[GGA-PBEsol] monoclinic CsThS2F (P21/m): calculated Eg = 2.89 eV
[HSE] MgCd2S3 (Cmc21), (100) surface, 12.2 Å film: calculated minimum vertical band gap = 3.220 eV